{"compound": "Ba4O3", "space_group": "R-3m, no. 166", "system": "K incorporated on the Ba sublattice (3-fold site), 1 out of 16", "method": "vdW-DF2", "electronic density of states near the Fermi level (within about 0.4 eV) [states/eV per atom]": 0.421}
{"compound": "TaWS3Se", "space_group": "P1", "system": "Bi substituting for Ta (next to 6 S), 1 in 4", "method": "HSE06+D3(BJ)", "remark": "doubtful: the cells may differ in a second way, such as a distortion that only some of them made, so their differences needn't come from the stated change", "electronic density of states near the Fermi level (within about 0.4 eV) [states/eV per atom]": 0.221}